DFT results

[r²SCAN+rVV10] α-cristobalite SiO2(101) with 4.9 single silanols per nm², band of the rock of NH2 bonded to N and Ru (mixed with the twist of NH2 bonded to N and Ru; one mode per cell) at the reacting site after the step O-Ru(EtCp)* + N2H4 → O-Ru(NHNH2)* + EtCpH (earlier: Ru(EtCp)(dmpd) binds at O-H and loses dmpd as Hdmpd; dmpd = 2,4-dimethylpentadienyl), 1.6 nm² cell (remark: such values missed their lab check in r2SCAN+rVV10; the product may have lower forms; less sure, as it couples to atoms that were held): ν̃_harm = 659 cm-1, harmonic frequency with H replaced by D = 486 cm-1